First-principles data

| Compound | Case | Method | Remark | Result |
|---|---|---|---|---|
| substrate-free ZrO₂ film 2 cation layers thick, cut parallel to the (100) plane of the non-polar Pbcn crystal | 5.0 x 5.6 x 5.2 Å reference cell for hkl, uncovered surfaces | r2SCAN+rVV10 | not checked against measurements; the Pbcn crystal isn't quite a minimum; the film left that phase as it relaxed, and what it became depends on the search | interlayer separation Δz between cation planes 1 and 2 (plane 1 at the surface, two-face average) 2.749 Å |
| polar o-phase (Pca21) HfO₂ (011) film with 8 layers of metal ions and vacuum on both sides | polar axis c, with 1 × (O²⁻ added on the positive face and O²⁻ taken off on the negative face) per 37 Å² cell | r2SCAN+rVV10 | not checked against measurements; it may have no barrier to the lower form; only metastable | distance between cation planes 1 and 2, counting from the positively polarised side 1.861 Å; distance between cation planes 2 and 3, counting from the positively polarised side 1.686 Å; distance between cation planes 3 and 4, counting from the positively polarised side 1.693 Å; distance between cation planes 4 and 5, counting from the positively polarised side 1.705 Å; distance between cation planes 5 and 6, counting from the positively polarised side 1.796 Å; distance between cation planes 6 and 7, counting from the positively polarised side 1.790 Å |
| vacuum-separated Hf₀.₅Zr₀.₅O₂ (001) slab containing 6 cation layers and constructed from the monoclinic structure (space group P21/c) | alternating Hf and Zr planes, 2 NH₃ adsorbed per 27 Å² cell on each surface | r2SCAN+rVV10 | not checked against measurements; sensitive to the arrangement of H | cation layer 1–2 spacing (numbering from the higher-E_vac side) 2.617 Å; cation layer 2–3 spacing (numbering from the higher-E_vac side) 2.600 Å; cation layer 3–4 spacing (numbering from the higher-E_vac side) 2.604 Å; cation layer 4–5 spacing (numbering from the higher-E_vac side) 2.600 Å; cation layer 5–6 spacing (numbering from the higher-E_vac side) 2.615 Å |